With DFT (r2SCAN), we obtain for chondrodite Mg₅Si₂O₈F₂ a bulk modulus of 125 GPa.

With r2SCAN+rVV10, we obtain for Hg₃In₂Se₆ [R3] a bulk modulus of 34 GPa.

With DFT (r2SCAN), we obtain for ScHBr₂ [P6₃/mmc] a bulk modulus of 24 GPa.

Calculations on Ag₃BiTe₃ [R3̄] with DFT (r2SCAN) yield a bulk modulus of 34 GPa.

With DFT (r2SCAN), we obtain for Fe₂CoAl [F4̄3m] a bulk modulus of 166 GPa.

With DFT (r2SCAN), we obtain for YPaC₂ [R3̄m] a bulk modulus of 158 GPa.

With r2SCAN+rVV10, we obtain for Mg3Al2Se6 [R-3m] a bulk modulus of 43 GPa.

Calculations on NaCaAsO₄ [Cmcm] with DFT (r2SCAN) yield a bulk modulus of 81 GPa.

Calculations on triclinic Ca₂P₂O₇·2H₂O with r2SCAN+rVV10 yield a bulk modulus of 54 GPa.

Calculations on beta-ZnB₄O₇ with DFT (r2SCAN) yield a bulk modulus of 237 GPa.

Calculations on Mg₂PtSi [P6₃/mmc] with DFT (r2SCAN) yield a bulk modulus of 108 GPa.

Calculations on V2MnGa [Immm] with DFT (r2SCAN) yield a bulk modulus of 102 GPa.